## RbK2NaBr4 (P2/m), -1.5% biaxial strain in the (001) plane
optPBE-vdW results
strain energy: 1.309 meV atom⁻¹
mean in-plane normal stress in the tension-positive convention: -0.342 GPa

## PbSe2 (I4/mcm), +1.5% (001) biaxial strain, out-of-plane dimension fixed
DFT (r2SCAN) results
strain energy: 4.698 meV atom⁻¹
mean in-plane normal stress in the tension-positive convention: 1.788 GPa

## SnHf2SSe5 (Cm), +1% [010] uniaxial strain
PET-OMat-S+D3(BJ) (machine-learned potential) results
strain energy: 0.705 meV atom⁻¹
axial stress under uniaxial loading (tensile positive): 0.916 GPa

## ordered In0.5Ga0.5P0.25As0.75 (P3m1), +3.6% [0001] uniaxial strain
DFT (r2SCAN) results
strain energy: 12.63 meV atom⁻¹
axial stress under uniaxial loading (tensile positive): 4.389 GPa

## Ta2O5 (Pmmn), +3% strain along the [010] axis, no transverse cell relaxation
DFT (r2SCAN) results
strain energy: 13.93 meV atom⁻¹
axial stress under uniaxial loading (tensile positive): 10.12 GPa

## orthorhombic BaSi2 (Pnma), +1.6% (010) biaxial strain, out-of-plane dimension fixed
DFT (r2SCAN) results
strain energy: 3.454 meV atom⁻¹
mean in-plane normal stress in the tension-positive convention: 1.115 GPa

## K2GeBr4 (C2/m), +1% biaxial strain in the (001) plane, other dimensions held
DFT-PBEsol results
strain energy: 0.732 meV atom⁻¹
mean in-plane normal stress in the tension-positive convention: 0.367 GPa

## ZnK2Cs2P2 (R-3m), +1.5% (11-20) biaxial strain, out-of-plane dimension fixed
PET-MAD-S 1.6 (machine-learned potential) results
strain energy: 2.040 meV atom⁻¹
mean in-plane normal stress in the tension-positive convention: 0.541 GPa

## CuLiNaPS4 (I-4), +1.6% (001) biaxial strain, out-of-plane dimension fixed
r²SCAN+D3(BJ) results
strain energy: 3.432 meV atom⁻¹
mean in-plane normal stress in the tension-positive convention: 1.730 GPa

## CaSrNI (P-3m1), (0001) in-plane biaxial strain of -0.5%
r²SCAN+SOC results
strain energy: 0.482 meV atom⁻¹
mean in-plane normal stress in the tension-positive convention: -0.627 GPa

## K2ThBr6 (P-31m), -1% uniaxial strain along [11-20]
r²SCAN+rVV10+SOC results
strain energy: 0.154 meV atom⁻¹
axial stress under uniaxial loading (tensile positive): -0.123 GPa

## ordered Sc0.5Ga0.25Al0.25N (P2/m), +2% strain along the [100] axis, no transverse cell relaxation
DFT-PBEsol results
strain energy: 4.911 meV atom⁻¹
axial stress under uniaxial loading (tensile positive): 8.147 GPa